Simulation summary

Zr4N4Cl3Br, neutral antisite Br on the Cl sublattice (Br_Cl) (site 2 of 2) in a sheet, 36-site supercell, all Δμ = 0 relative to the elemental phases by PBE (remark: doubtful: it includes the strain energy of another functional's geometry) → formation energy 0.41 eV